Relaxed structures from a DFT study of these cases:
- an O vacancy with added H near the interface of amorphous HfO2 on amorphous SiO2 (model 2)
- an O vacancy near the interface of amorphous HfO2 on amorphous SiO2 (model 2)

They can include metastable forms and reference structures, such as a clean host or a free molecule. Learned potentials proposed many of the starting structures, and made any amorphous part.

A periodic cell (HHf40O150Si35, charge -1), relaxed in r2SCAN:
226
Lattice="11 0 0 0 11 0 0 0 24.807" pbc="T T T"
O 5.808 0.968 0.074
Hf 7.665 1.683 0.306
O 4.939 9.338 0.41
O 7.238 8.015 0.483
O 2.424 9.883 0.462
Hf 1.385 0.703 0.728
O 0.738 7.646 0.715
O 8.674 3.382 1.068
Hf 6.684 4.466 1.091
O 5.32 6.136 1.142
O 4.575 3.77 1.276
Hf 8.578 9.269 1.317
Hf 4.626 1.738 1.401
Hf 10.486 4.178 1.472
Hf 3.399 5.438 1.58
O 0.235 2.19 1.655
O 8.306 0.236 1.776
Hf 5.386 8.008 1.806
O 3.365 7.719 1.949
O 6.551 2.326 2.094
O 1.548 4.45 2.144
Hf 1.578 8.669 2.151
O 0.627 10.617 2.278
O 2.746 1.183 2.493
O 9.843 8.471 2.505
O 7.382 5.356 2.661
O 6.812 9.23 2.822
O 5.122 0.308 2.856
O 10.252 5.479 2.995
Hf 7.065 0.433 3.335
Hf 0.641 1.375 3.53
O 3.276 5.623 3.624
O 1.152 7.245 3.609
O 5.398 7.21 3.903
Hf 1.263 5.158 3.988
Hf 10.101 7.287 4.038
O 2.315 9.632 4.149
Hf 3.616 0.223 4.214
O 0.002 3.193 4.382
Hf 7.173 5.552 4.549
O 7.569 1.798 4.722
O 10.192 0.765 4.783
O 8.242 7.314 4.873
O 7.875 10.165 4.898
O 1.994 1.326 5.002
O 5.502 4.434 4.999
Hf 6.441 8.637 4.974
O 4.462 1.882 5.065
O 4.949 10.016 5.229
O 10.712 8.887 5.264
O 8.129 4.104 5.398
Hf 4.238 6.012 5.376
O 10.973 5.952 5.491
O 2.434 4.535 5.625
Hf 9.434 2.604 5.652
Hf 6.17 2.688 5.946
Hf 1.659 8.962 5.927
O 6.224 6.681 6.128
Hf 9.454 10.364 6.11
Hf 2.906 2.728 6.198
O 3.045 7.487 6.191
O 2.796 10.389 6.873
O 6.04 0.919 7.037
O 6.339 8.946 7.014
O 8.912 1.076 7.112
O 10.007 3.8 7.228
O 4.526 3.144 7.255
Hf 0.072 5.563 7.386
O 8.9 8.951 7.53
O 0.31 10.115 7.469
Hf 4.864 10.27 7.486
O 4.383 5.694 7.632
O 7.154 3.264 7.74
Hf 7.465 7.364 7.705
O 0.993 7.535 7.733
O 1.83 2.166 7.76
O 9.397 6.489 8.037
O 1.842 5.024 8.229
Hf 2.98 6.863 8.313
Hf 1.717 0.186 8.63
Hf 7.307 1.238 8.693
Hf 10.474 8.566 8.718
Hf 5.335 4.162 8.795
O 7.018 5.546 8.778
O 3.953 8.635 8.764
Hf 8.723 4.283 8.917
O 3.634 0.546 9.041
O 6.083 10.589 9.096
Hf 1.509 3.406 9.474
O 10.719 4.601 9.485
O 7.141 8.068 9.488
O 5.884 2.362 9.702
O 8.829 2.425 9.652
O 0.536 1.546 9.75
O 3.518 3.481 9.957
O 1.709 9.587 10.033
O 10.245 10.012 10.163
O 8.046 0.137 10.367
O 2.926 6.759 10.379
O 10.753 7.421 10.4
O 5.187 5.341 10.476
Hf 9.855 0.984 10.818
Hf 4.425 1.377 10.768
O 8.657 5.385 10.766
Hf 3.511 8.72 10.804
Hf 6.569 9.608 10.77
Hf 6.834 6.475 10.907
O 1.488 4.5 11.238
O 4.61 10.361 11.21
O 5.338 7.976 11.265
Hf 10.629 5.433 11.382
Hf 3.47 5.023 11.586
Hf 0.267 8.991 11.697
O 2.697 1.683 11.771
O 7.945 8.086 11.786
O 9.999 3.385 11.932
O 5.946 1.29 12.133
O 0.384 0.406 12.213
O 2.159 9.002 12.616
O 8.648 1.357 12.682
O 0.341 7.056 12.731
O 4.752 3.962 12.754
O 6.538 5.919 12.797
Si 1.647 1.196 12.894
O 7.24 10.147 12.864
Si 7.116 0.783 13.037
O 7.463 3.545 13.037
O 9.822 9.391 13.019
Si 8.941 2.964 13.058
Si 8.318 8.877 13.123
O 2.759 5.995 13.228
Si 6.148 4.483 13.379
O 0.338 4.919 13.736
O 1.169 2.428 13.838
Si 1.301 6.264 13.811
O 2.42 0.218 13.943
Si 2.343 9.633 14.131
O 9.676 3.072 14.504
O 7.952 8.148 14.499
O 6.919 1.085 14.598
Si 0.241 3.512 14.559
O 3.704 8.997 14.689
O 6.1 4.476 15.004
O 1.119 9.33 15.17
O 1.317 6.814 15.345
O 8.358 5.776 15.648
O 5.93 9.908 15.727
Si 6.095 0.498 15.842
Si 8.5 7.397 15.82
O 4.611 1.15 15.966
O 10.016 7.864 16.01
Si 4.628 8.983 15.998
O 0.709 3.873 16.054
Si 0.604 8.081 16.088
Si 7.168 4.774 16.169
O 5.131 7.489 16.291
O 7.726 3.398 16.801
O 2.668 2.525 17.021
O 7.605 7.807 17.114
O 6.926 0.901 17.166
Si 4.098 1.883 17.329
O 3.801 9.523 17.273
Si 1.367 3.376 17.434
O 6.403 5.502 17.396
Si 6.18 7.084 17.464
O 0.921 8.281 17.669
Si 6.871 2.415 17.76
O 5.301 2.877 17.778
O 0.197 2.567 18.233
O 1.893 4.54 18.447
O 3.911 0.827 18.536
Si 3.614 10.259 18.702
O 5.574 7.48 18.871
Si 0.839 9.068 19.108
O 7.495 2.362 19.217
O 2.114 10.037 19.193
O 10.567 10.065 19.252
O 9.619 4.305 19.546
Si 10.614 3.013 19.688
O 4.613 9.695 19.824
Si 2.075 4.426 20.072
O 8.185 10.913 20.132
Si 5.234 8.27 20.225
Si 8.175 1.501 20.393
O 9.767 1.867 20.423
O 0.817 8.098 20.4
O 3.542 3.903 20.489
O 7.854 6.198 20.488
O 9.057 8.453 20.461
Si 9.486 9.995 20.463
O 0.919 3.392 20.581
Si 9.064 5.162 20.816
O 1.849 5.838 20.768
O 4.251 7.371 21.118
O 6.576 8.516 21.055
Si 7.917 7.649 21.233
O 10.292 6.064 21.289
Si 0.708 6.804 21.37
O 5.977 4.16 21.611
O 7.358 1.904 21.712
Si 4.393 4.002 21.875
O 10.055 10.352 21.927
O 8.561 4.18 21.994
H 2.154 1.343 22.247
Si 7.191 3.387 22.367
O 4.253 2.566 22.633
O 3.917 5.336 22.683
Si 4.292 6.933 22.688
O 8.234 7.518 22.815
O 0.922 7.074 22.936
Si 3.34 1.301 23.101
O 3.828 10.735 23.155
O 5.775 7.03 23.287
O 3.438 8.092 23.454
Si 9.957 10.794 23.485
O 8.825 0.905 23.747
O 0.377 0.428 23.908
O 6.891 3.215 23.94
Si 7.226 7.011 23.984
Si 3.676 9.507 24.249
O 7.619 5.591 24.549
Si 0.961 6.455 24.454
O 9.582 9.57 24.488
O 3.019 1.647 24.69
O 10.863 5.271 24.707
O 2.416 5.814 24.749

A periodic cell (HHf40O150Si35, net moment 1 μB), relaxed in r2SCAN:
226
Lattice="11 0 0 0 11 0 0 0 24.807" pbc="T T T"
O 3.133 1.676 0.021
Hf 7.733 1.776 0.334
O 7.264 8.032 0.506
O 4.98 9.385 0.452
O 2.446 9.898 0.47
Hf 1.417 0.733 0.689
O 0.752 7.687 0.715
O 8.73 3.342 1.059
Hf 6.649 4.512 1.108
O 5.332 6.169 1.159
Hf 8.625 9.278 1.317
O 4.543 3.846 1.446
Hf 10.543 4.21 1.492
Hf 4.528 1.867 1.635
O 0.3 2.218 1.643
Hf 3.374 5.551 1.642
O 8.241 0.235 1.74
Hf 5.417 8.035 1.849
O 6.53 2.294 2.014
O 3.386 7.757 1.969
O 1.563 4.498 2.167
Hf 1.563 8.703 2.174
O 0.664 10.663 2.246
O 9.905 8.528 2.525
O 2.756 1.255 2.597
O 7.393 5.285 2.687
O 5.123 0.321 2.907
O 6.846 9.228 2.851
O 10.251 5.492 3.011
Hf 7.076 0.374 3.382
Hf 0.677 1.396 3.545
O 1.164 7.247 3.59
O 3.27 5.663 3.683
O 5.423 7.212 3.924
Hf 1.27 5.169 4.036
Hf 10.125 7.308 4.053
O 2.304 9.64 4.167
Hf 3.625 0.198 4.318
O 0.026 3.207 4.378
Hf 7.194 5.536 4.577
O 7.563 1.791 4.709
O 10.209 0.769 4.778
O 8.255 7.308 4.835
O 7.904 10.151 4.929
O 5.516 4.435 5.019
Hf 6.477 8.612 5.023
O 1.992 1.327 5.056
O 4.471 1.897 5.083
O 4.995 10.01 5.25
O 10.737 8.892 5.281
O 8.134 4.083 5.427
Hf 4.261 6.016 5.428
O 10.99 5.982 5.512
Hf 9.457 2.6 5.67
O 2.437 4.539 5.664
Hf 6.191 2.685 5.98
Hf 1.675 8.971 5.975
Hf 9.492 10.37 6.14
Hf 2.919 2.735 6.237
O 6.268 6.676 6.153
O 3.069 7.503 6.214
O 2.84 10.419 6.856
O 6.065 0.917 7.06
O 8.938 1.09 7.112
O 6.36 8.937 7.051
O 10.035 3.805 7.233
O 4.549 3.15 7.278
Hf 0.094 5.564 7.414
O 0.347 10.126 7.481
Hf 4.889 10.266 7.534
O 4.4 5.703 7.65
O 8.935 8.953 7.551
O 1.85 2.177 7.798
O 7.171 3.271 7.768
Hf 7.492 7.367 7.764
O 1.017 7.547 7.752
O 9.415 6.483 8.062
O 1.861 5.034 8.262
Hf 2.997 6.87 8.349
Hf 1.737 0.201 8.664
Hf 7.323 1.247 8.731
Hf 5.352 4.167 8.828
O 7.034 5.551 8.81
O 3.965 8.647 8.784
Hf 10.505 8.578 8.76
Hf 8.743 4.291 8.945
O 3.654 0.546 9.064
O 6.104 10.595 9.133
Hf 1.527 3.411 9.513
O 10.737 4.605 9.507
O 7.174 8.081 9.531
O 5.902 2.366 9.728
O 8.854 2.428 9.666
O 0.558 1.546 9.781
O 3.538 3.487 9.982
O 1.718 9.583 10.043
O 10.261 10.02 10.191
O 8.065 0.148 10.398
O 2.944 6.767 10.403
O 10.766 7.426 10.426
O 5.202 5.35 10.502
Hf 4.442 1.383 10.804
O 8.674 5.387 10.794
Hf 3.522 8.728 10.839
Hf 6.584 9.618 10.817
Hf 9.87 0.994 10.854
Hf 6.851 6.479 10.951
O 4.62 10.368 11.24
O 1.506 4.508 11.266
O 5.349 7.984 11.286
Hf 10.647 5.436 11.415
Hf 3.49 5.027 11.62
Hf 0.278 9 11.737
O 2.706 1.686 11.788
O 7.949 8.091 11.83
O 10.014 3.377 11.953
O 0.403 0.395 12.239
O 5.968 1.29 12.154
O 2.18 9.008 12.638
O 8.663 1.359 12.719
O 4.768 3.955 12.777
O 6.542 5.919 12.831
O 0.361 7.059 12.754
Si 1.663 1.195 12.92
O 7.253 10.155 12.901
Si 7.129 0.79 13.077
Si 8.957 2.968 13.088
O 7.479 3.55 13.058
O 9.832 9.389 13.052
Si 8.327 8.881 13.168
O 2.779 6.003 13.252
Si 6.161 4.478 13.412
O 0.358 4.921 13.754
Si 1.32 6.268 13.837
O 1.179 2.428 13.857
O 2.444 0.221 13.963
Si 2.364 9.638 14.158
O 9.691 3.085 14.531
O 7.955 8.149 14.538
O 6.914 1.099 14.631
Si 0.26 3.515 14.583
O 3.718 8.999 14.726
O 6.114 4.467 15.035
O 1.126 9.333 15.181
O 1.334 6.817 15.368
H 9.507 10.916 15.594
O 8.366 5.774 15.679
O 5.945 9.907 15.763
Si 6.101 0.497 15.878
Si 8.511 7.395 15.855
O 4.611 1.136 16.001
O 10.029 7.859 16.028
Si 4.643 8.982 16.035
O 0.736 3.874 16.075
Si 0.615 8.086 16.104
Si 7.178 4.773 16.202
O 5.147 7.489 16.326
O 7.734 3.399 16.841
O 2.657 2.481 17.069
O 6.928 0.909 17.203
O 7.622 7.803 17.154
O 3.819 9.514 17.318
Si 4.101 1.867 17.365
O 6.413 5.5 17.429
Si 1.371 3.361 17.461
Si 6.195 7.083 17.498
O 0.931 8.292 17.683
Si 6.86 2.424 17.79
O 5.291 2.886 17.795
O 0.182 2.57 18.249
O 1.904 4.519 18.48
O 3.958 0.813 18.582
Si 3.617 10.254 18.742
O 5.594 7.479 18.91
Si 0.839 9.083 19.114
O 2.099 10.07 19.199
O 7.453 2.376 19.264
O 10.556 10.066 19.262
O 9.609 4.313 19.559
Si 10.599 3.016 19.701
O 4.567 9.656 19.893
Si 2.063 4.408 20.105
O 8.165 10.914 20.145
Si 5.228 8.245 20.267
Si 8.159 1.501 20.408
O 9.746 1.872 20.434
O 0.829 8.103 20.403
O 3.516 3.859 20.544
O 7.85 6.207 20.522
O 9.051 8.463 20.493
Si 9.475 10.005 20.468
O 0.894 3.389 20.61
Si 9.07 5.178 20.825
O 1.857 5.828 20.797
O 6.562 8.515 21.11
O 4.274 7.304 21.159
O 10.299 6.075 21.305
Si 7.914 7.659 21.264
Si 0.719 6.812 21.373
O 5.961 4.121 21.622
O 7.368 1.894 21.758
Si 4.382 3.95 21.908
O 10.04 10.386 21.932
O 8.564 4.195 22.01
Si 7.204 3.397 22.368
O 4.227 2.475 22.627
O 3.935 5.278 22.748
Si 4.316 6.882 22.727
O 8.25 7.525 22.846
O 0.938 7.099 22.939
O 3.899 10.743 23.219
O 5.8 6.979 23.33
O 3.487 8.077 23.49
Si 9.987 10.83 23.482
Si 4.249 1.26 23.679
O 8.848 0.936 23.793
O 0.41 0.484 23.873
O 6.894 3.247 23.952
Si 7.254 7.012 24.015
Si 3.704 9.479 24.291
Si 0.974 6.493 24.457
O 9.631 9.612 24.501
O 7.663 5.607 24.614
O 5.541 1.205 24.699
O 10.881 5.304 24.726
O 2.427 5.856 24.774

A periodic cell (HHf40O150Si35, net moment 1 μB), relaxed in r2SCAN:
226
Lattice="11 0 0 0 11 0 0 0 24.807" pbc="T T T"
Hf 7.773 1.798 0.41
O 4.973 9.364 0.419
O 2.426 9.912 0.418
O 7.292 8.034 0.458
O 0.734 7.724 0.672
Hf 1.475 0.755 0.794
O 8.79 3.332 1.035
Hf 6.549 4.549 0.96
O 5.269 6.21 1.055
O 4.418 3.914 1.25
Hf 10.547 4.241 1.449
Hf 8.579 9.29 1.375
Hf 4.524 1.942 1.476
O 0.261 2.184 1.586
Hf 3.312 5.588 1.587
O 8.088 0.235 1.81
O 6.444 2.544 1.806
Hf 5.412 8.016 1.837
O 3.371 7.779 1.946
O 1.546 4.471 2.127
Hf 1.543 8.688 2.171
O 0.68 10.66 2.268
O 2.73 1.275 2.454
O 7.336 5.275 2.537
O 9.948 8.572 2.513
O 5.109 0.415 2.697
O 6.916 9.107 2.801
O 10.252 5.483 2.978
O 1.169 7.218 3.527
Hf 6.929 0.139 3.569
Hf 0.613 1.418 3.569
O 3.25 5.645 3.64
O 5.427 7.115 3.903
Hf 1.27 5.145 4.014
Hf 10.13 7.301 4.024
O 2.377 9.607 4.135
Hf 3.683 0.191 4.168
O 0.001 3.205 4.371
Hf 7.138 5.461 4.436
O 8.248 7.163 4.601
O 7.506 1.667 4.697
O 10.196 0.767 4.793
O 5.456 4.355 4.936
O 5.304 10.163 4.85
O 2.009 1.291 4.955
O 4.464 1.844 5.043
O 7.992 9.994 4.951
Hf 6.56 8.457 5.083
O 8.049 3.979 5.32
O 10.751 8.864 5.293
Hf 4.266 5.971 5.394
O 0.013 5.985 5.48
O 2.439 4.479 5.614
Hf 9.413 2.582 5.674
Hf 6.178 2.668 5.938
Hf 1.71 8.97 5.951
O 6.309 6.544 6.105
Hf 2.915 2.68 6.198
O 3.06 7.479 6.179
Hf 9.51 10.341 6.178
O 2.89 10.417 6.794
O 6.056 0.898 7.058
O 8.927 1.097 7.105
O 6.038 8.852 7.052
O 4.535 3.131 7.24
O 9.966 3.859 7.188
Hf 0.068 5.603 7.394
O 0.364 10.121 7.472
O 4.39 5.702 7.622
Hf 4.839 10.325 7.614
O 1.807 2.16 7.749
O 7.155 3.267 7.735
Hf 7.443 7.416 7.703
O 1.017 7.56 7.743
O 8.865 9.069 7.653
O 9.422 6.584 8.033
O 1.839 5.043 8.213
Hf 2.99 6.877 8.33
Hf 1.687 0.204 8.689
Hf 7.305 1.258 8.726
Hf 5.342 4.175 8.788
O 7.027 5.552 8.797
Hf 10.474 8.566 8.754
O 3.884 8.668 8.82
Hf 8.717 4.297 8.923
O 3.602 0.568 9.071
O 6.045 10.648 9.184
Hf 1.514 3.429 9.461
O 10.715 4.626 9.464
O 7.085 8.114 9.518
O 8.837 2.438 9.648
O 5.883 2.383 9.718
O 0.543 1.56 9.768
O 3.512 3.494 9.942
O 1.695 9.612 10.08
O 10.25 10.034 10.18
O 8.048 0.155 10.388
O 2.912 6.753 10.387
O 10.745 7.433 10.419
O 5.177 5.359 10.462
Hf 9.848 1 10.843
Hf 4.432 1.383 10.803
O 8.663 5.395 10.774
Hf 6.549 9.614 10.831
Hf 6.832 6.491 10.898
Hf 3.491 8.711 10.862
O 1.481 4.502 11.228
O 5.319 7.985 11.318
O 4.57 10.369 11.251
Hf 10.629 5.442 11.386
Hf 3.471 5.019 11.582
Hf 0.258 9.013 11.724
O 2.703 1.703 11.791
O 7.942 8.095 11.806
O 10.003 3.373 11.928
O 5.964 1.275 12.144
O 0.388 0.411 12.227
O 2.147 9.004 12.646
O 8.659 1.355 12.71
O 4.76 3.947 12.734
O 0.341 7.062 12.732
O 6.533 5.916 12.787
Si 1.649 1.208 12.908
O 7.243 10.149 12.902
O 7.465 3.541 13.025
Si 7.128 0.785 13.067
Si 8.946 2.97 13.065
Si 8.318 8.874 13.149
O 9.819 9.399 13.05
O 2.763 5.996 13.222
Si 6.151 4.479 13.366
O 0.341 4.926 13.73
Si 1.306 6.272 13.806
O 1.165 2.436 13.853
O 2.423 0.231 13.957
Si 2.341 9.65 14.152
O 9.674 3.096 14.511
O 7.948 8.14 14.52
O 6.922 1.098 14.623
Si 0.242 3.526 14.563
O 3.704 9.015 14.704
O 6.106 4.465 14.993
O 1.111 9.347 15.183
O 1.323 6.824 15.338
O 8.361 5.77 15.658
Si 8.501 7.39 15.837
O 5.938 9.912 15.75
Si 6.1 0.502 15.864
O 4.613 1.149 15.983
O 10.016 7.86 16.028
Si 4.633 8.989 16.006
O 0.716 3.895 16.057
Si 0.603 8.085 16.081
Si 7.166 4.769 16.162
O 5.13 7.491 16.287
O 7.726 3.398 16.808
O 2.672 2.53 17.036
O 7.603 7.794 17.133
O 6.922 0.909 17.194
Si 4.101 1.885 17.342
O 3.807 9.521 17.29
Si 1.373 3.386 17.431
O 6.39 5.492 17.386
Si 6.171 7.073 17.458
O 0.935 8.285 17.661
Si 6.862 2.43 17.769
O 5.294 2.89 17.791
O 0.207 2.562 18.223
O 1.882 4.548 18.462
O 3.928 0.828 18.554
Si 3.615 10.264 18.71
O 5.553 7.46 18.866
Si 0.846 9.079 19.082
O 7.471 2.393 19.24
O 2.104 10.067 19.192
O 10.571 10.079 19.236
O 9.629 4.302 19.525
Si 10.619 3.007 19.669
O 4.578 9.67 19.852
Si 2.066 4.423 20.081
O 8.164 10.913 20.075
Si 5.216 8.244 20.219
Si 8.176 1.497 20.366
O 9.77 1.853 20.396
O 0.822 8.106 20.373
O 9.047 8.448 20.408
Si 9.455 9.99 20.4
O 3.536 3.896 20.494
O 7.847 6.185 20.494
O 0.914 3.377 20.587
Si 9.072 5.159 20.791
O 1.85 5.826 20.806
O 6.569 8.511 21.031
O 4.256 7.324 21.124
Si 7.914 7.652 21.203
O 10.29 6.072 21.266
Si 0.702 6.819 21.346
O 5.991 4.077 21.59
O 7.403 1.85 21.734
Si 4.407 3.945 21.858
O 9.985 10.366 21.9
O 8.588 4.155 21.962
Si 7.234 3.357 22.345
O 4.209 2.446 22.523
O 3.987 5.274 22.718
Si 4.324 6.891 22.69
O 8.268 7.58 22.784
O 0.887 7.159 22.902
H 1.099 0.138 22.96
O 3.846 10.709 23.149
O 5.814 7.056 23.254
Si 9.904 10.818 23.44
O 3.466 8.06 23.464
Si 4.227 1.234 23.584
O 0.506 0.385 23.682
O 8.987 1.061 23.812
O 6.926 3.206 23.921
Si 7.268 7.047 23.949
Si 3.697 9.46 24.267
Si 0.929 6.531 24.413
O 7.635 5.603 24.469
O 9.614 9.686 24.531
O 5.503 1.183 24.601
O 3.078 1.675 24.693
O 10.828 5.354 24.682
O 2.372 5.87 24.708

A periodic cell (HHf40O150Si35, charge +1), relaxed in r2SCAN:
226
Lattice="11 0 0 0 11 0 0 0 24.807" pbc="T T T"
O 3.13 1.681 0.027
Hf 7.726 1.783 0.325
O 7.254 8.051 0.509
O 4.972 9.404 0.463
O 2.438 9.906 0.479
Hf 1.411 0.742 0.683
O 0.746 7.691 0.721
O 8.722 3.348 1.062
Hf 6.654 4.526 1.104
O 5.332 6.178 1.167
Hf 8.631 9.287 1.303
O 4.551 3.851 1.455
Hf 10.536 4.22 1.489
Hf 4.525 1.873 1.635
O 0.297 2.229 1.644
Hf 3.375 5.556 1.642
O 8.24 0.236 1.728
Hf 5.412 8.049 1.847
O 6.533 2.27 2.028
O 3.38 7.762 1.975
O 1.557 4.509 2.171
Hf 1.56 8.712 2.171
O 0.663 10.675 2.252
O 9.898 8.542 2.534
O 2.751 1.272 2.607
O 7.399 5.29 2.691
O 5.111 0.321 2.913
O 6.832 9.241 2.864
O 10.25 5.507 3.015
Hf 7.069 0.396 3.361
Hf 0.68 1.409 3.538
O 1.16 7.267 3.613
O 3.265 5.67 3.689
O 5.42 7.217 3.931
Hf 1.264 5.181 4.035
Hf 10.118 7.318 4.051
O 2.305 9.65 4.177
Hf 3.618 0.212 4.317
O 0.019 3.218 4.381
Hf 7.19 5.548 4.576
O 7.563 1.803 4.708
O 10.206 0.781 4.775
O 8.253 7.318 4.865
O 7.891 10.169 4.931
O 5.51 4.443 5.018
Hf 6.469 8.626 5.016
O 1.987 1.337 5.067
O 4.467 1.911 5.089
O 10.733 8.904 5.297
O 4.979 10.02 5.274
O 8.119 4.092 5.441
Hf 4.259 6.024 5.423
O 10.984 5.992 5.518
Hf 9.453 2.612 5.657
O 2.421 4.55 5.678
Hf 6.191 2.7 5.971
Hf 1.674 8.967 5.969
Hf 9.48 10.385 6.119
Hf 2.92 2.746 6.239
O 6.259 6.675 6.157
O 3.074 7.507 6.234
O 2.825 10.413 6.882
O 6.059 0.932 7.059
O 8.935 1.101 7.112
O 6.349 8.929 7.056
O 10.033 3.817 7.233
O 4.548 3.162 7.288
Hf 0.115 5.565 7.409
O 8.912 8.962 7.529
O 0.336 10.114 7.524
Hf 4.895 10.275 7.517
O 4.413 5.712 7.676
Hf 7.495 7.364 7.74
O 1.864 2.164 7.815
O 7.17 3.278 7.776
O 1.017 7.547 7.758
O 9.439 6.506 8.065
O 1.877 5.035 8.281
Hf 3.006 6.873 8.356
Hf 1.755 0.207 8.655
Hf 7.335 1.257 8.709
Hf 10.472 8.559 8.72
Hf 5.365 4.168 8.834
O 7.055 5.559 8.815
O 3.982 8.653 8.806
Hf 8.758 4.293 8.931
O 3.669 0.53 9.082
O 6.152 10.581 9.099
Hf 1.544 3.411 9.524
O 10.751 4.592 9.511
O 7.245 8.074 9.541
O 5.91 2.357 9.733
O 8.864 2.435 9.653
O 0.57 1.533 9.802
O 3.555 3.488 10.008
O 1.738 9.57 10.103
O 10.243 9.982 10.233
O 8.083 0.174 10.413
O 2.989 6.772 10.423
O 10.832 7.404 10.4
O 5.24 5.349 10.522
Hf 4.455 1.387 10.813
O 8.704 5.376 10.804
Hf 3.602 8.722 10.846
Hf 6.649 9.631 10.77
Hf 9.873 1.044 10.865
Hf 6.886 6.473 10.947
O 4.694 10.37 11.222
O 1.519 4.51 11.274
O 5.431 7.992 11.31
Hf 10.665 5.439 11.406
Hf 3.508 5.036 11.631
Hf 0.375 8.99 11.626
O 2.702 1.65 11.787
O 8.089 8.102 11.849
O 10.022 3.286 11.934
O 5.952 1.317 12.197
O 0.393 0.348 12.279
O 2.228 9.01 12.63
O 8.653 1.327 12.761
O 4.79 3.998 12.801
O 6.608 5.935 12.839
O 0.349 7.107 12.759
Si 1.662 1.183 12.928
O 7.232 10.144 12.915
Si 7.105 0.791 13.109
Si 8.962 2.943 13.096
O 7.493 3.546 13.065
Si 8.228 8.852 13.232
O 9.804 9.406 13.237
O 2.763 6.017 13.254
Si 6.194 4.502 13.425
O 0.337 4.937 13.718
O 1.178 2.433 13.84
Si 1.304 6.287 13.829
O 2.438 0.216 13.989
H 10.239 9.661 14.069
Si 2.351 9.632 14.155
O 9.703 3.09 14.531
Si 0.268 3.531 14.568
O 7.884 8.136 14.599
O 6.911 1.068 14.668
O 3.642 8.96 14.804
O 6.138 4.497 15.045
O 1.015 9.332 15.085
O 1.299 6.827 15.368
O 8.382 5.771 15.738
O 5.901 9.896 15.765
Si 6.064 0.486 15.906
Si 8.482 7.386 15.916
O 4.579 1.131 16.011
O 0.758 3.911 16.047
O 9.99 7.919 16.006
Si 0.586 8.094 16.099
Si 4.612 8.967 16.085
Si 7.178 4.768 16.24
O 5.136 7.479 16.36
O 7.717 3.379 16.857
O 2.625 2.475 17.07
O 6.888 0.895 17.232
O 7.604 7.801 17.21
Si 4.072 1.871 17.375
O 3.808 9.512 17.366
Si 1.358 3.386 17.451
O 6.408 5.494 17.464
Si 6.171 7.073 17.545
O 0.921 8.341 17.657
Si 6.827 2.418 17.809
O 5.263 2.895 17.787
O 0.144 2.615 18.218
O 1.903 4.536 18.47
O 3.941 0.826 18.6
Si 3.599 10.271 18.782
O 5.559 7.485 18.942
Si 0.819 9.103 19.117
O 2.074 10.092 19.216
O 7.408 2.383 19.286
O 10.527 10.075 19.251
O 9.58 4.335 19.556
Si 10.572 3.039 19.683
O 4.542 9.672 19.933
Si 2.051 4.418 20.097
O 8.144 10.927 20.155
Si 5.203 8.258 20.3
Si 8.139 1.514 20.419
O 9.726 1.888 20.411
O 0.808 8.102 20.385
O 3.501 3.865 20.545
O 7.83 6.225 20.529
O 9.031 8.477 20.495
Si 9.455 10.019 20.468
O 0.875 3.399 20.585
Si 9.051 5.196 20.83
O 1.843 5.835 20.793
O 6.544 8.53 21.13
O 4.25 7.314 21.184
O 10.284 6.088 21.309
Si 7.898 7.675 21.272
Si 0.706 6.819 21.371
O 5.946 4.128 21.624
O 7.365 1.906 21.777
Si 4.367 3.955 21.909
O 10.038 10.401 21.924
O 8.55 4.213 22.016
Si 7.191 3.413 22.373
O 4.215 2.478 22.625
Si 4.302 6.88 22.747
O 3.92 5.277 22.758
O 0.935 7.108 22.937
O 8.242 7.542 22.852
O 3.89 10.748 23.224
O 5.791 6.972 23.341
O 3.481 8.077 23.516
Si 9.99 10.838 23.476
Si 4.243 1.266 23.678
O 8.849 0.94 23.797
O 0.412 0.494 23.866
O 6.885 3.269 23.961
Si 7.248 7.025 24.02
Si 3.697 9.488 24.299
Si 0.97 6.501 24.455
O 9.644 9.616 24.495
O 7.672 5.628 24.629
O 5.538 1.216 24.697
O 10.878 5.311 24.726
O 2.423 5.864 24.78
